DFT results

Ga₄P₂SbAs in Pm ((2,2) superlattice) was studied in r2SCAN meta-GGA, where its density equals 4.887 g/cm^3, its mean nearest-neighbour (NN) spacing equals 2.414 Å, its unit cell dimension a equals 6.926 Å, its b-axis length equals 3.999 Å, its unit-cell parameter c equals 13.19 Å and its conventional unit-cell parameter β equals 90.20 degrees.
SrSbO₂Cl in P2₁/m was studied in HSE06 hybrid DFT, where its hole eff. mass (directional harmonic avg.) equals 1.357 m_0.
Lu₃PbC in Pm3̄m was studied in r2SCAN meta-GGA, where its formation energy per atom equals -0.7 eV atom⁻¹.
Within DFT (PBEsol), Li2TaNbFe2Sn2 in Pmn21 (2 + 2 superlattice) (remark: doubtful) is found to have an effective mass of electrons of 0.46 m_0.